First-principles data

At the r2SCAN+D3(BJ) level, BiInO2S (P4mm, no. 99) shows a mean electron mass of 0.35 electron masses.
According to r2SCAN meta-GGA, ScY2Ga2N5 (R3m, no. 160) has a mean electron mass of 0.22 electron masses.